{"formula": "monoclinic Fe-Pt compound Fe₃Pt₈", "sg": "No. 12", "xc": "SevenNet-l3i5 (machine-learned potential)", "atomic volume [Å3/atom]": 14.6}